[RPBE against the same mixture relaxed again] Cu₃CdAs₄ (copper cadmium arsenide) in I-42m, #121, compare: mixture: RPBE energy relative to the mixture of competing phases = 266 meV per atom